{"formula": "K2Co2O3", "sg": "P21/c", "xc": "PBE+U", "highest spin magnetic moment among all atomic sites [μ_B]": 2.580}
{"formula": "Li4Rh2CdPb", "sg": "R3m", "xc": "DFT-PBE", "average volume per atom [A^3/atom]": 16.2}
{"formula": "wurtzite cadmium(II) selenide", "case": "(0001) biaxial strain, ε = +2.4%", "xc": "DFT-r2SCAN", "electron band mass [m0]": 0.09, "measured": "unstrained CdSe (P63mc): electron mass 0.13 m_e (at Γ)"}
{"formula": "Zn2SnGeO6", "sg": "R3", "case": "-1.5% [0001] uniaxial strain", "xc": "PBEsol+D3(BJ)", "computed smallest direct gap [eV]": 1.507}